PET-MAD-S 1.6 (machine-learned potential) predicts that Ta$_4$W$_2$Mo$_3$ intermetallic [P$\bar{3}$m1] has an enthalpy of formation of -0.12 eV/atom.
GGA-PBEsol predicts that the hafnium niobium vanadium nitride HfNb$_3$V$_2$N$_6$ [P3m1] has a ρ(300 K) of 29.4 μΩ cm.
HSE predicts that TiYNO$_2$ [I2$_1$2$_1$2$_1$] has an enthalpy of formation of -2.88 eV/atom.
GGA-PBEsol gives ScInAl2N4 [P-4m2] (+2.4% biaxial strain in the (001) plane, other dimensions held) a strain energy of 15.40 meV/atom and a mean biaxial stress (tension positive) of 7.912 GPa.
r2SCAN+D3(BJ)-ATM predicts that Mg4SnSiO8 [I-4] has a calculated lowest direct bandgap of 3.617 eV.
r2SCAN+D3(BJ) gives As$_4$Se$_3$ [R$\bar{3}$m] a volume of 22.8 Å³/atom.
r²SCAN gives La$_6$InAgZn$_4$ intermetallic [I4/mmm] a lowest q = 0 optical phonon frequency ν$_{opt}$ (minus sign if imaginary) of 26.39 cm^-1.
r2SCAN+D4 predicts that Bi$_3$SbTe$_6$ [Pm] has an enthalpy of formation of -0.24 eV/atom.
SevenNet-0 (machine-learned potential) gives the zinc tantalum boride ZnTa$_3$B$_8$ [P6/mmm] a lowest q = 0 optical phonon frequency ν$_{opt}$ (minus sign if imaginary) of -116.6 cm^-1.
r2SCAN+rVV10 gives TeCl$_3$ [Cm] a calculated electronic band gap of 2.96 eV.
GGA-PBEsol predicts that the calcium platinum copper germanide CaPtCuGe$_2$ [I$\bar{4}$m2] has a calculated electronic band gap of 0.00 eV.
LDA gives CdZrN2 [R-3m] an isotropic shear modulus μ (Hill approximation) of 74.03 GPa, a modulus of elasticity (Hill average) of 197.9 GPa, a C11 of 412.2 GPa, a C12 of 127.9 GPa and a C13 of 116.3 GPa.
r²SCAN predicts that TaMoCo$_2$ intermetallic [Pmmm] has a volume of 13.2 Å³/atom.
DD-r2SCANH predicts that the calcium gallium oxide CaGa$_2$O$_4$ [P2$_1$] has a calculated lowest direct bandgap of 6.378 eV.
HSE gives Sc$_2$BaS$_2$Se$_2$ [Cccm] a calculated lowest direct bandgap of 3.481 eV.
LDA predicts that GaInSbAs [P4/nmm] (remark: doubtful: it includes the strain energy of another functional's geometry) has an enthalpy of formation of 0.02 eV/atom.
GGA-PBEsol gives the yttrium scandium indium nitride Y$_3$Sc$_2$InN$_6$ [C2/m] (+3.6% [010] uniaxial strain) a lowest q = 0 optical phonon frequency ν$_{opt}$ (minus sign if imaginary) of -165.5 cm^-1.
r²SCAN gives In$_2$C$_3$N$_6$ [C2/m] (in the unit cell of Y$_2$C$_3$N$_6$) a calculated lowest direct bandgap of 1.040 eV.
TASK gives Sn$_5$SSe$_2$Te$_2$ [R3m] (remark: doubtful: the gap is so narrow that the bands may be crossed or inverted) a calculated lowest direct bandgap of 0.059 eV.
optB88-vdW gives HfNi3 [Pm-3m] a polycrystalline Poisson's ratio ν (Hill average) of 0.322, an aggregate compressional wave velocity V$_P$ of 4.964 km/s, a S-wave velocity of the polycrystalline material of 2.544 km/s and a θ$_D$^el of 361.8 K.
HSE predicts that Al$_2$BP$_3$ [P3m1] has a calculated lowest direct bandgap of 2.107 eV.
SOGGA predicts that the zirconium scandium vanadium germanide Zr$_3$ScV$_4$Ge$_4$ [I4mm] has a volume of 16.3 Å³/atom.
MACE-MPA-0 (machine-learned potential) gives Ca3Zn2P4 [C2/m] a volume of 20.7 Å³/atom.
GGA-PBEsol gives the beryllium cadmium mercury selenide Be$_2$Cd$_2$HgSe$_5$ [R3m] an enthalpy of formation of -0.47 eV/atom.
r2SCAN+SOC gives the beryllium zinc telluride BeZn$_2$Te$_3$ [P3m1] (at a pressure of 1 GPa) a volume of 26.1 Å³/atom.
In experiments on Pd (Fm-3m), the density is 12.023 g/cm³ (296 K, annealed). r²SCAN predicts that dhcp Pd has a lattice parameter a of 2.754 Å, a unit cell dimension c of 9.102 Å, a crystal density of 11.82 g/cc, an average nearest-neighbor distance of 2.754 Å, a shortest bond length from Pd to its first coordination sphere of 2.754 Å and a maximum distance from Pd to its first-shell neighbors of 2.776 Å.
PBEsol0 gives Ga5As4Sb [Imm2] a calculated lowest direct bandgap of 1.390 eV.
HSE gives GaCa$_2$SbO$_6$ [C2/m] a calculated electronic band gap of 4.10 eV.
r²SCAN gives Mg2AgHg3 [R-3m] a crystal density of 9.632 g/cc, an average nearest-neighbor distance of 2.951 Å, a lattice parameter a of 5.789 Å, a unit cell dimension c of 13.51 Å and an average bond length from Hg to its 6 closest atoms of 2.864 Å.
PET-OMat-S (machine-learned potential) gives Sc$_2$GeS [R$\bar{3}$m] a C44 of 68.14 GPa, a polycrystalline Poisson's ratio ν (Hill average) of 0.290, an aggregate compressional wave velocity V$_P$ of 5.576 km/s, a S-wave velocity of the polycrystalline material of 3.031 km/s and a θ$_D$^el of 373.9 K.
HISS predicts that PbSr$_2$SiCl$_2$ [C2/c] (remark: doubtful: the cell and its end members may not have kept one structure) has an alloy formation enthalpy from the Immm parent compounds Sr$_3$SiCl$_2$ and Pb$_3$SiCl$_2$ of -187.0 meV/atom.
GGA-PBEsol predicts that the chromium germanide CrGe$_2$ [P6$_2$22] (remark: without LO-TO splitting) has an ω$_{max}$(Γ) of 289 cm^-1.